V4P7O24 (space group P-1) / r2SCAN+U / elastic constant (C44): 46.0 GPa / elastic constant (C55): 43.9 GPa / elastic constant (C66): 73.1 GPa / elastic constant (C14): -13.2 GPa / elastic constant (C15): -6.0 GPa / elastic constant (C16): -8.2 GPa
KHgAs (space group P63/mmc) / r2SCAN+rVV10 / electrons per atom (filled shells, As 4p): 4.4 / band centre from the Fermi level (filled shells, As 4p): -2.19 eV